Computed values

Formula  Symmetry  Case  Theory  Remark  Result
perovskite-type NbRbO3  Amm2  -  PBEsol  this method missed its lab check; the perovskite cell is probably only metastable; one mode may be slightly unstable  calculated bandgap 2.17 eV
wz-AlN with a cation-site Y concentration of 8.33%  -  (0001) film at -1% biaxial strain, one quasi-random Al44Y4N48 cell, lowest unconstrained path found for polarization reversal in 48 formula units  HSE06 on r2SCAN+rVV10 geometries  -  calculated bandgap (at the transition state) 4.56 eV
In-doped polar orthorhombic HfO2 (Pca2₁) with In on 6.25% of cation sites and charge-compensating vacancies on 1.56% of O sites  -  (111) film at -2% biaxial strain, one quasi-random Hf30In2O63 cell, uniform polarization reversal with the polar and spacer layers swapping roles  HSE06 on r2SCAN+rVV10 geometries  -  calculated bandgap (at the transition state) 5.24 eV
La-doped polar orthorhombic HfO2 (Pca2₁) with La on 6.25% of cation sites and charge-compensating vacancies on 1.56% of O sites  -  (001) film at -3% biaxial strain, one quasi-random Hf30La2O63 cell, uniform polarization reversal with oxygen crossing the cation planes, through Pbcm  HSE06 on r2SCAN+rVV10 geometries  -  calculated bandgap (at the transition state) 4.92 eV
beryllium and tin co-doped zinc blende AlN, 4.17 at.% Be and 4.17 at.% Sn on the cation sublattice  -  stress-free, one quasi-random Al44Be2Sn2N48 cell  HSE06 on r2SCAN+rVV10 geometries  this method missed its lab check  calculated bandgap (counting any defect levels) 3.93 eV
wurtzite ZnO with Cd on 25% of the cation sites  -  (0001) film at -2% biaxial strain, one quasi-random Zn36Cd12O48 cell, uniform polarization reversal through the layered hexagonal structure  HSE06 on r2SCAN+rVV10 geometries  -  calculated bandgap (at the transition state) 1.72 eV
bilayer WSSe with the S–S interface (Se–W–S/S–W–Se) and AbA BcB stacking  -  at -4% biaxial strain, sites lettered from the bottom, anions in capitals  r2SCAN+rVV10  not checked against measurements  calculated bandgap 1.52 eV
Ca:Hf0.75Zr0.25O2 in the antipolar Pbca phase, 6.25 cation% Ca, with compensating V_O on 3.12% of O sites  -  stress-free, one quasi-random Hf23Zr7Ca2O62 cell  PBEsol  not checked against measurements  calculated bandgap (counting any defect levels) 3.75 eV
rutile TiO2 codoped with 1 Er_Ti and 1 Ta_Ti per 16 f.u.  -  lowest arrangement found, stress-free, space group Cm  HSE06 on r2SCAN+rVV10 geometries  not checked against measurements; the rutile cell can't hold a distortion that may lower it; 4f levels left out  calculated bandgap 3.37 eV
aluminum- and molybdenum-codoped HfO2, space group Pbcn (No. 60), cation-site fractions 12.5% Al and 6.25% Mo  -  stress-free, one quasi-random Hf26Al4Mo2O64 cell  HSE06 on r2SCAN+rVV10 geometries  not checked against measurements  calculated bandgap (counting any defect levels) 3.18 eV
tetragonal P42/nmc HfO2 containing 12.5 La atoms per 100 cation sites and 3.12 compensating vacancies per 100 O sites (dopants successively filling adjacent cation sheets normal to the polar phase's [010] direction)  -  stress-free, Hf28La4O62 cell  LDA  not checked against measurements; the tetragonal cell is distorted, and is tetragonal only on average  calculated bandgap (counting any defect levels) 3.81 eV
(Sc, V) co-doped monoclinic Hf0.5Zr0.5O2 (P21/c) with 9.38% Sc and 9.38% V on the cation sites  -  stress-free, one quasi-random Hf13Zr13Sc3V3O64 cell  HSE06 on r2SCAN+rVV10 geometries  not checked against measurements  calculated bandgap (counting any defect levels) 3.33 eV
polar orthorhombic (Pca21) ZrO2 with V on 3.12% of the cation sites and N on 1.56% of the anion sites  -  stress-free, one quasi-random Zr31VO63N cell  HSE06 on r2SCAN+rVV10 geometries  not checked against measurements  calculated bandgap (counting any defect levels) 3.80 eV
Gd-doped polar orthorhombic HfO2 (Pca2₁) with Gd on 6.25% of cation sites and charge-compensating vacancies on 1.56% of O sites  -  clamped to the polar phase's (111) plane at +2% biaxial strain, in its own lowest orientation, one quasi-random Hf30Gd2O63 cell  r2SCAN  not checked against measurements; 4f levels left out  calculated bandgap (counting any defect levels) 3.97 eV
perovskite cell of 8 BaZrO3 units with co-substitution of 1 Zr by Ta and 1 O by N  -  lowest arrangement found, stress-free, space group P4  DD-PBE0 on r2SCAN+rVV10 geometries  not checked against measurements; its symmetry isn't settled  calculated bandgap 4.11 eV
layered hexagonal phase of AlN containing gallium at 4.17% and gadolinium at 4.17% of the cation sites, constrained to stay flat  -  stress-free, one quasi-random Al44Ga2Gd2N48 cell  LDA  the same calculation in HSE06 missed its lab check; 4f levels left out  calculated bandgap (counting any defect levels) 3.09 eV
Tb:HfO2 in the antipolar Pbca phase, 6.25 cation% Tb, with compensating V_O on 1.56% of O sites  -  stress-free, one quasi-random Hf30Tb2O63 cell  r2SCAN+rVV10  not checked against measurements; 4f levels left out  calculated bandgap (counting any defect levels) 4.43 eV
a bilayer of PtSSe (S-Pt-Se from the bottom) on SnS2 in AbC AcB stacking  -  sites lettered from the bottom, anions in capitals, strained to a common lattice  HSE06 on r2SCAN+rVV10 geometries  not checked against measurements  calculated bandgap 1.84 eV
Gd-doped polar orthorhombic ZrO2 (Pca2₁) with Gd on 12.5% of cation sites and charge-compensating vacancies on 3.12% of O sites  -  clamped to the polar phase's (111) plane at +2% biaxial strain, in its own lowest orientation, one quasi-random Zr28Gd4O62 cell  r2SCAN+rVV10  not checked against measurements; the best-oriented polar phase is strongly distorted; 4f levels left out  calculated bandgap (counting any defect levels) 3.97 eV
rocksalt-structured MgO/ZnO superlattice with (110) interfaces  -  1 and 1 cation planes in turn, stress-free, space group P4/mmm  G0W0@PBEsol on r2SCAN+rVV10 geometries  not checked against measurements  calculated bandgap 3.80 eV
wurtzite Al0.67Sc0.33N in which Hf replaces 8.33% of the cations and C replaces 8.33% of the anions  -  stress-free, one quasi-random Al28Sc16Hf4C4N44 cell, lowest unconstrained path found for polarization reversal in 48 formula units  HSE06 on r2SCAN+rVV10 geometries  -  calculated bandgap (at the transition state) 2.43 eV
bilayer of PtSSe (S-Pt-Se from the bottom) in AbC BaC stacking  -  sites lettered from the bottom, anions in capitals  rev-vdW-DF2  not checked against measurements  calculated bandgap 0.71 eV
ZrSSe (S-Zr-Se upward) stacked on GaSe in the AbbA BcA configuration  -  sites lettered from the bottom, anions in capitals, strained to a common lattice  rev-vdW-DF2 with spin-orbit coupling  not checked against measurements  calculated bandgap 0.62 eV
perovskite SrZrO3 with 2 Ta for Zr and 1 Sr vacancy in 8 formula units  -  lowest arrangement found, stress-free, space group P1  DD-PBE0 on r2SCAN+rVV10 geometries  not checked against measurements  calculated bandgap 5.34 eV